amorphous SiO2 with 4.1 OH/nm², band of the Si-O stretch of OH bonded to Si (mixed with the bend of OH bonded to Si; motion of the slab's own bonds; the higher in wavenumber of 2 such; one mode per cell) at the reacting site before the step O-H* + SiMe3(NEt2) → O-SiMe2(NEt2)* + CH4, simulation cell of 1.5 nm² | rev-vdW-DF2 (remark: not checked against measurements; one small patch, and a learned potential made the glass) | infrared intensity (per cell, field normal to the surface): 0.0 km/mol
amorphous In-Ga-Zn oxide (In:Ga:Zn = 1:4:1), O atom (bonded to 3 Ga; 2.58 Å from the defect) at interstitial H (charge -1; as H on metal; nearest metals Ga at 1.8 Å, In at 1.9 Å, Ga at 2.8 Å, Ga at 3.0 Å and Zn at 3.2 Å) | DFT (r2SCAN) (remark: not checked against measurements; a learned potential made the glass; usually not the lowest form at this charge; without the cell's charged background, about 0.2 eV higher per unit of positive charge; with the core hole its sign may differ) | initial-state O 1s binding-energy shift (relative to its element's mean in the defect-free film): 0.76 eV | initial-state O 1s binding-energy shift (relative to the same atom without the defect): -0.45 eV
amorphous Ta2O5 with a surface OH density of 4.7 nm⁻², etch step *Ta + *OH + HF(g) + NH3(g) → *Ta-F + H2O(g) + NH3(g) (HF turning OH into H2O, with NH3 as the proton's relay), at a site with one Ta that starts bonded to O at 1.88, O at 1.89, O at 1.90, O at 1.91 and O at 2.05 Å, 1.27 nm² cell | r2SCAN+rVV10 (remark: one patch of a glass that a learned potential made; the saddle covers only a later part of the step; the surface is metastable, as it has a lower form) | Ta-F distance at the transition state (a bond that the reaction forms): 1.92 Å | N-H distance at the transition state (a bond that the reaction forms): 1.02 Å | O-H distance at the transition state (a bond that the reaction forms): 1.28 Å | F-H distance at the transition state (a bond that the reaction breaks): 2.29 Å | N-H distance at the transition state (a bond that the reaction breaks): 1.23 Å | O-Ta distance at the transition state (a bond that the reaction breaks): 2.11 Å
boron nitride (BN) (space group F-43m), argon diffusing interstitially, path: the lowest for long-range travel, charge 0 | DFT (r2SCAN) (remark: not checked against measurements) | migration barrier: 1.13 eV
amorphous indium-zinc oxide (1:2 In:Zn), H atom (neighbours Zn at 1.68 Å (which has 3 O), Zn at 1.74 Å (4 O), In at 1.95 Å (3 O); nearest O at 2.49 and 2.65 Å) at an O vacancy with two H 4.1 and 4.2 Å away (charge 0; as two H on metals; the missing O was bonded to 4 In; the metals nearest to the vacant site are In at 2.3 Å, In at 2.6 Å, In at 2.6 Å, In at 2.8 Å and Zn at 3.0 Å) | LAK on r2SCAN geometries (remark: such values missed their lab check, which had only other elements; a learned potential made the glass) | quadrupole coupling C_Q of ²H: -0.057 MHz | field-gradient asymmetry η: 0.22
gallium nitride (GaN), Si_i center, [defect] = 1×10²⁰ cm⁻³, q = +2, ignoring scattering from mobile carriers | r2SCAN + T-matrix and Boltzmann transport (remark: this method missed its lab check on dopants that give free carriers; the defect's scattering is probably a little low; its structure depends on the supercell's size) | mean phonon-defect scattering rate (1 THz): 0.12 ns⁻¹ | mean phonon-defect scattering rate (1.5 THz): 0.72 ns⁻¹ | mean phonon-defect scattering rate (2 THz): 2.9 ns⁻¹ | mean phonon-defect scattering rate (3 THz): 66 ns⁻¹ | mean phonon-defect scattering rate (4 THz): 100 ns⁻¹ | mean phonon-defect scattering rate (6 THz): 120 ns⁻¹
hexagonal lanthanum oxide, Si_La-F_O, charge +2, on the O site with 6 La at 2.73 Å, atom: O with 1 Si at 1.65 Å and 3 La at 2.65 to 2.85 Å, 1.7 Å from the defect | HSE06 ΔSCF on r2SCAN geometries (remark: such values missed their lab check) | core-level O 1s binding-energy shift (relative to the same site in the perfect crystal): 1.32 eV | core-level O 1s binding-energy shift (relative to the mean over O's sites in the perfect crystal): 1.45 eV
lone Pd adatom on an octahedrally coordinated (1T) ZrS2 monolayer | HSE06+D3(BJ)//r2SCAN+rVV10 (remark: the same calculation in r2SCAN+rVV10 missed its lab check on metal adatoms) | adsorption energy from the free atom (negative if bound): -3.537 eV